Within MACE-MPA-0 (machine-learned potential), Li4MgCdO4 (C2/m) is found to have a lowest q = 0 optical phonon frequency ν_opt (minus sign if imaginary) of 74.16 cm⁻¹. Within HSE06@PBE, LuGaO3 (P63/mmc) (-1.6% biaxial strain in the (11-20) plane) is found to have a calculated energy gap of 4.26 eV. SiGe3 (P-4m2) was studied in Tersoff (force field), where its volume per atom equals 21.9 Å^3/atom. Within PBE, ScPb2TaO6 (Amm2) (remark: doubtful) is found to have an effective mass of electrons of 0.36 m0. rutile VO2 (P4_2/mnm) (biaxially strained by +2% in the (001) plane) was studied in PBEsol, where its net magnetization equals 0.32 Bohr magnetons per atom. Within PBEsol, Nb2O5 (I4/mmm) is found to have an effective mass of electrons of 0.37 m0. In the lab, Nb2O5 (α) shows an electron mass of 4 m_e (oxygen-deficient, n-type, Seebeck effect). Within MACE-MPA-0 (machine-learned potential), NbTeF2 (P4/mmm) (biaxially strained by +3.6% in the (001) plane) is found to have a lowest q = 0 optical phonon frequency ν_opt (minus sign if imaginary) of -83.35 cm⁻¹. A sheet of BaSn3O4 was studied in PBE (remark: doubtful), where its E_vac − E_VBM equals 5.15 eV. BaSrW2O6 (Fm-3m) was studied in PET-OMat-S (machine-learned potential), where its polycrystalline longitudinal sound velocity equals 5.349 km/s, its polycrystalline transverse sound velocity equals 2.719 km/s and its elastic Debye temperature θ_D equals 374.3 K. BaSrTi2O6 (P4/mmm) (under an applied pressure of 3 GPa) was studied in PBE (remark: doubtful), where its hole effective mass (harmonic mean over directions) equals 1.163 m0. Within PBE, delta′-NbN (P6_3/mmc) (biaxially strained by +0.8% in the (0001) plane) is found to have a (0001) out-of-plane strain of -0.397 %. Within LDA, CuAu-ordered Ga2SbAs (P-4m2) (+0.8% biaxial strain in the (110) plane) is found to have a lowest q = 0 optical phonon frequency ν_opt (minus sign if imaginary) of 62.39 cm⁻¹.